Calculated properties

1. polar orthorhombic (Pca21) HfO2, (111) film at 0% biaxial strain, single domain, axis 1 the long one and 3 along the polarization as counted from fluorite: r2SCAN+rVV10 (remark: not checked against measurements) piezoelectric constant e33 -1.40 C m⁻², piezoelectric constant e31 -1.56 C m⁻², piezoelectric constant e32 -1.44 C m⁻², piezoelectric constant e15 -0.23 C m⁻², piezoelectric constant e24 0.64 C m⁻²
2. Pca2₁ HfO2 with Y on 3.12% and Ta on 3.12% of the cation sites, fully relaxed (zero stress), one Hf30YTaO64 SQS realization, single ferroelectric domain, Voigt axes 1 ∥ long lattice vector and 3 ∥ P counted from fluorite: DFT (r2SCAN) (remark: not checked against measurements) piezoelectric constant e33 -1.31 C m⁻², piezoelectric constant e31 -1.94 C m⁻², piezoelectric constant e32 -1.48 C m⁻², piezoelectric constant e15 -0.30 C m⁻², piezoelectric constant e24 0.64 C m⁻²
3. ZrO2:Ge (Pca2₁, Ge on 6.25% of cation sites), (001) film, -2% biaxial strain, Zr30Ge2O64 SQS cell, single domain, axis 1 = long axis, axis 3 ∥ P (fluorite reference): DFT (PBEsol) (remark: not checked against measurements) piezoelectric constant e33 -1.19 C m⁻², piezoelectric constant e31 -1.30 C m⁻², piezoelectric constant e32 -2.18 C m⁻², piezoelectric constant e15 -0.13 C m⁻², piezoelectric constant e24 0.98 C m⁻²
4. polar o-HfO2 with 12.5% of the cations replaced by Al, placed by filling adjacent cation planes normal to its b axis in turn, and 3.12% of the O sites vacant for compensation, 0 GPa, relaxed Hf28Al4O62 supercell, single domain, 1-axis on the long axis, 3-axis on the polarization vector as defined from cubic fluorite: r2SCAN+rVV10 (remark: not checked against measurements) piezoelectric constant e33 -1.45 C m⁻², piezoelectric constant e31 -1.37 C m⁻², piezoelectric constant e32 -1.25 C m⁻², piezoelectric constant e15 -0.33 C m⁻², piezoelectric constant e24 0.46 C m⁻²
5. polar orthorhombic (Pca21) ZrO2 with Be on 3.12% of the cation sites and compensating vacancies on 1.56% of the O sites, stress-free, one quasi-random Zr31BeO63 cell, single domain, axis 1 the long one and 3 along the polarization as counted from fluorite: DFT (r2SCAN) (remark: not checked against measurements) piezoelectric constant e33 -2.13 C m⁻², piezoelectric constant e31 -1.77 C m⁻², piezoelectric constant e32 -2.21 C m⁻², piezoelectric constant e15 -0.06 C m⁻², piezoelectric constant e24 0.73 C m⁻²
6. polar orthorhombic (Pca21) HfO2 with Sr on 6.25% of the cation sites and compensating vacancies on 3.12% of the O sites, fully relaxed (zero stress), one Hf30Sr2O62 SQS realization, single ferroelectric domain, Voigt axes 1 ∥ long lattice vector and 3 ∥ P counted from fluorite: hybrid DFT (HSE06) (remark: not checked against measurements) piezoelectric constant e33 -1.23 C m⁻², piezoelectric constant e31 -1.60 C m⁻², piezoelectric constant e32 -1.60 C m⁻², piezoelectric constant e15 -0.42 C m⁻², piezoelectric constant e24 0.37 C m⁻²
7. wurtzite Al0.75Sc0.25N co-doped with Hf on 8.33% of cation sites and C on 8.33% of anion sites, σ = 0, monodomain, single SQS configuration, Al32Sc12Hf4C4N44: r2SCAN+rVV10 (remark: not checked against measurements) piezoelectric constant e33 2.57 C m⁻², piezoelectric constant e31 -0.76 C m⁻², piezoelectric constant e15 -0.22 C m⁻², clamped-film piezoelectric coefficient e31,f -2.23 C m⁻²
8. La-doped wurtzite AlN with La on 8.33% of cation sites, (0001) film, -3% biaxial strain, one Al44La4N48 SQS, single-domain: r2SCAN+rVV10 (remark: not checked against measurements) piezoelectric constant e33 1.02 C m⁻², piezoelectric constant e31 -0.72 C m⁻², piezoelectric constant e15 -0.66 C m⁻², clamped-film piezoelectric coefficient e31,f -1.02 C m⁻²
9. orthorhombic Pca2_1 Hf0.5Zr0.5O2 with Gd and Sc on 6.25% and 6.25% of the cation sites and compensating V_O on 3.12% of the O sites, fully relaxed (zero stress), one Hf14Zr14Gd2Sc2O62 SQS realization, single ferroelectric domain, Voigt axes 1 ∥ long lattice vector and 3 ∥ P counted from fluorite: DFT (LDA) (remark: not checked against measurements; the polar phase is strongly distorted; functionals disagree widely) piezoelectric constant e33 0.63 C m⁻²
10. wz-GaN:Li,Ti with 12.5% Li and 25% Ti as percentages of all cation sites, σ = 0, monodomain, single SQS configuration, Ga30Ti12Li6N48: DFT (r2SCAN) (remark: not checked against measurements; functionals disagree widely) piezoelectric constant e33 1.16 C m⁻²
11. polar orthorhombic (Pca21) Hf0.5Zr0.5O2 with Ca on 3.12% of the cation sites and compensating vacancies on 1.56% of the O sites, (001) film at +1% biaxial strain, one quasi-random Zr16Hf15CaO63 cell, single domain, axis 1 the long one and 3 along the polarization as counted from fluorite: DFT (r2SCAN) (remark: not checked against measurements) piezoelectric constant e33 -1.55 C m⁻², piezoelectric constant e31 -2.24 C m⁻², piezoelectric constant e32 -1.73 C m⁻², piezoelectric constant e15 -0.41 C m⁻², piezoelectric constant e24 0.55 C m⁻²
12. Y-doped wurtzite Al0.67Sc0.33N with Y on 12.5% of cation sites, σ = 0, monodomain, single SQS configuration, Al26Sc16Y6N48: DFT (r2SCAN) (remark: not checked against measurements) piezoelectric constant e33 2.70 C m⁻², piezoelectric constant e31 -0.76 C m⁻², piezoelectric constant e15 -0.23 C m⁻², clamped-film piezoelectric coefficient e31,f -2.63 C m⁻²
13. wurtzite AlN with Sc on 41.7% of the cation sites, (0001) film at +3% biaxial strain, one quasi-random Al28Sc20N48 cell, single domain: DFT (PBEsol) (remark: not checked against measurements; functionals disagree widely) piezoelectric constant e33 6.19 C m⁻²
14. polar orthorhombic (Pca21) ZrO2 with Ti on 12.5% of the cation sites, (001) film at 0% biaxial strain, one quasi-random Zr28Ti4O64 cell, single domain, axis 1 the long one and 3 along the polarization as counted from fluorite: DFT (r2SCAN) (remark: not checked against measurements) piezoelectric constant e33 -2.30 C m⁻², piezoelectric constant e31 -4.07 C m⁻², piezoelectric constant e32 -2.93 C m⁻², piezoelectric constant e15 -0.54 C m⁻², piezoelectric constant e24 0.74 C m⁻²
15. polar orthorhombic (Pca21) ZrO2 with Cd on 9.38% of the cation sites and compensating vacancies on 4.69% of the O sites, fully relaxed (zero stress), one Zr29Cd3O61 SQS realization, single ferroelectric domain, Voigt axes 1 ∥ long lattice vector and 3 ∥ P counted from fluorite: hybrid DFT (HSE06) (remark: not checked against measurements; the polar phase is strongly distorted) piezoelectric constant e33 0.78 C m⁻², piezoelectric constant e31 0.71 C m⁻², piezoelectric constant e32 -0.71 C m⁻², piezoelectric constant e15 0.29 C m⁻², piezoelectric constant e24 0.67 C m⁻²
16. wz-AlN:Zn,Ti with 8.33% Zn and 8.33% Ti as percentages of all cation sites, (0001) film, 0% biaxial strain, one Al40Zn4Ti4N48 SQS, single-domain: DFT (LDA) (remark: not checked against measurements) piezoelectric constant e33 1.92 C m⁻², piezoelectric constant e31 -0.66 C m⁻², piezoelectric constant e15 -0.31 C m⁻², clamped-film piezoelectric coefficient e31,f -1.40 C m⁻²
17. Ga-doped wurtzite AlN with Ga on 50% of cation sites, σ = 0, monodomain, single SQS configuration, Al24Ga24N48: hybrid DFT (HSE06) (remark: not checked against measurements) piezoelectric constant e33 1.08 C m⁻², piezoelectric constant e31 -0.50 C m⁻², piezoelectric constant e15 -0.33 C m⁻², clamped-film piezoelectric coefficient e31,f -0.78 C m⁻²
18. Pca2₁ Hf0.5Zr0.5O2 with La on 3.12% and Ta on 3.12% of the cation sites, fully relaxed (zero stress), one Hf15Zr15LaTaO64 SQS realization, single ferroelectric domain, Voigt axes 1 ∥ long lattice vector and 3 ∥ P counted from fluorite: hybrid DFT (HSE06) (remark: not checked against measurements) piezoelectric constant e33 -1.47 C m⁻², piezoelectric constant e31 -2.25 C m⁻², piezoelectric constant e32 -1.61 C m⁻², piezoelectric constant e15 -0.35 C m⁻², piezoelectric constant e24 0.60 C m⁻²
19. polar orthorhombic (Pca21) ZrO2 with Ca on 3.12% of the cation sites and compensating vacancies on 1.56% of the O sites, (111) film, -1% biaxial strain, Zr31CaO63 SQS cell, single domain, axis 1 = long axis, axis 3 ∥ P (fluorite reference): r2SCAN+rVV10 (remark: not checked against measurements) piezoelectric constant e33 -1.74 C m⁻², piezoelectric constant e31 -1.15 C m⁻², piezoelectric constant e32 -1.93 C m⁻², piezoelectric constant e15 -0.16 C m⁻², piezoelectric constant e24 0.69 C m⁻²
20. Nd-doped wurtzite GaN with Nd on 8.33% of cation sites, σ = 0, monodomain, single SQS configuration, Ga44Nd4N48: hybrid DFT (HSE06) (remark: not checked against measurements) piezoelectric constant e33 0.96 C m⁻², piezoelectric constant e31 -0.46 C m⁻², piezoelectric constant e15 -0.31 C m⁻², clamped-film piezoelectric coefficient e31,f -0.76 C m⁻²
21. polar orthorhombic (Pca21) Hf0.5Zr0.5O2 with Ba on 3.12% of the cation sites and compensating vacancies on 1.56% of the O sites, (111) film, -1% biaxial strain, Zr16Hf15BaO63 SQS cell, single domain, axis 1 = long axis, axis 3 ∥ P (fluorite reference): DFT (PBEsol) (remark: not checked against measurements) piezoelectric constant e33 -1.68 C m⁻², piezoelectric constant e31 -1.33 C m⁻², piezoelectric constant e32 -1.79 C m⁻², piezoelectric constant e15 -0.20 C m⁻², piezoelectric constant e24 0.66 C m⁻²
22. polar orthorhombic (Pca21) Hf0.5Zr0.5O2 with Mg on 3.12% of the cation sites and compensating vacancies on 1.56% of the O sites, fully relaxed (zero stress), one Zr16Hf15MgO63 SQS realization, single ferroelectric domain, Voigt axes 1 ∥ long lattice vector and 3 ∥ P counted from fluorite: hybrid DFT (HSE06) (remark: not checked against measurements) piezoelectric constant e33 -1.19 C m⁻², piezoelectric constant e31 -1.78 C m⁻², piezoelectric constant e32 -1.54 C m⁻², piezoelectric constant e15 -0.30 C m⁻², piezoelectric constant e24 0.57 C m⁻²
23. wurtzite AlN with In on 4.17% of the cation sites and La on 4.17% of the cation sites, stress-free, one quasi-random Al44In2La2N48 cell, single domain: DFT (LDA) (remark: not checked against measurements) piezoelectric constant e33 1.62 C m⁻², piezoelectric constant e31 -0.65 C m⁻², piezoelectric constant e15 -0.46 C m⁻², clamped-film piezoelectric coefficient e31,f -1.18 C m⁻²
24. polar orthorhombic (Pca21) ZrO2 with Si on 6.25% of the cation sites, (111) film at 0% biaxial strain, one quasi-random Zr30Si2O64 cell, single domain, axis 1 the long one and 3 along the polarization as counted from fluorite: DFT (LDA) (remark: not checked against measurements) piezoelectric constant e33 -1.68 C m⁻², piezoelectric constant e31 -1.09 C m⁻², piezoelectric constant e32 -1.62 C m⁻², piezoelectric constant e15 -0.15 C m⁻², piezoelectric constant e24 1.01 C m⁻²
25. wurtzite Al0.67Sc0.33N with Y on 8.33% of the cation sites, (0001) film at +1% biaxial strain, one quasi-random Al28Sc16Y4N48 cell, single domain: DFT (PBEsol) (remark: not checked against measurements) piezoelectric constant e33 3.19 C m⁻², piezoelectric constant e31 -0.79 C m⁻², piezoelectric constant e15 -0.20 C m⁻², clamped-film piezoelectric coefficient e31,f -3.55 C m⁻²
26. Y-doped wurtzite Al0.83Sc0.17N with Y on 12.5% of cation sites, σ = 0, monodomain, single SQS configuration, Al34Sc8Y6N48: DFT (LDA) (remark: not checked against measurements) piezoelectric constant e33 2.52 C m⁻², piezoelectric constant e31 -0.80 C m⁻², piezoelectric constant e15 -0.33 C m⁻², clamped-film piezoelectric coefficient e31,f -2.36 C m⁻²
27. polar orthorhombic (Pca21) HfO2 with V on 3.12% of the cation sites and N on 1.56% of the anion sites, stress-free, one quasi-random Hf31VO63N cell, single domain, axis 1 the long one and 3 along the polarization as counted from fluorite: r2SCAN+rVV10 (remark: not checked against measurements) piezoelectric constant e33 -1.65 C m⁻², piezoelectric constant e31 -2.30 C m⁻², piezoelectric constant e32 -1.85 C m⁻², piezoelectric constant e15 -0.42 C m⁻², piezoelectric constant e24 0.57 C m⁻²
28. Hf0.5Zr0.5O2:Ce (Pca2₁, Ce on 6.25% of cation sites), fully relaxed (zero stress), one Hf15Zr15Ce2O64 SQS realization, single ferroelectric domain, Voigt axes 1 ∥ long lattice vector and 3 ∥ P counted from fluorite: hybrid DFT (HSE06) (remark: not checked against measurements) piezoelectric constant e33 -1.40 C m⁻², piezoelectric constant e31 -1.91 C m⁻², piezoelectric constant e32 -1.62 C m⁻², piezoelectric constant e15 -0.29 C m⁻², piezoelectric constant e24 0.59 C m⁻²
29. Ga-doped wurtzite AlN with Ga on 16.7% of cation sites, σ = 0, monodomain, single SQS configuration, Al40Ga8N48: DFT (LDA) (remark: not checked against measurements) piezoelectric constant e33 1.45 C m⁻², piezoelectric constant e31 -0.62 C m⁻², piezoelectric constant e15 -0.37 C m⁻², clamped-film piezoelectric coefficient e31,f -1.03 C m⁻²
30. polar orthorhombic (Pca21) Hf0.5Zr0.5O2 with Be on 3.12% of the cation sites and compensating vacancies on 1.56% of the O sites, (111) film, 0% biaxial strain, Zr16Hf15BeO63 SQS cell, single domain, axis 1 = long axis, axis 3 ∥ P (fluorite reference): r2SCAN+rVV10 (remark: not checked against measurements) piezoelectric constant e33 -1.40 C m⁻², piezoelectric constant e31 -1.39 C m⁻², piezoelectric constant e32 -1.53 C m⁻², piezoelectric constant e15 -0.20 C m⁻², piezoelectric constant e24 0.67 C m⁻²
31. wz-GaN:Zn,Hf with 25% Zn and 25% Hf as percentages of all cation sites, σ = 0, monodomain, single SQS configuration, Ga24Zn12Hf12N48: DFT (PBEsol) (remark: not checked against measurements) piezoelectric constant e33 2.54 C m⁻², piezoelectric constant e31 -0.50 C m⁻², piezoelectric constant e15 -0.26 C m⁻², clamped-film piezoelectric coefficient e31,f -2.06 C m⁻²
32. wz-AlN:Ca,Hf with 25% Ca and 25% Hf as percentages of all cation sites, σ = 0, monodomain, single SQS configuration, Al24Ca12Hf12N48: DFT (LDA) (remark: not checked against measurements) piezoelectric constant e33 3.00 C m⁻², piezoelectric constant e31 -0.61 C m⁻², piezoelectric constant e15 -0.30 C m⁻², clamped-film piezoelectric coefficient e31,f -3.20 C m⁻²